First-principles data

[DFT-PBEsol] monoclinic Al₂GaN₃ (Cm), +1.5% biaxial strain in the (010) plane: direction-averaged hole mass m_h (harmonic mean) = 0.696 m_0, strain energy E_s = 5.869 meV per atom, mean biaxial stress (tension positive) = 5.907 GPa
[GLLB-SC] TiO2 (P3121), on the lattice of SnO2 (remark: doubtful): direction-averaged hole mass m_h (harmonic mean) = 2.797 m_0; vs observed: unstrained TiO2 (anatase, I41/amd): hole mass 0.8 m_e (298 K)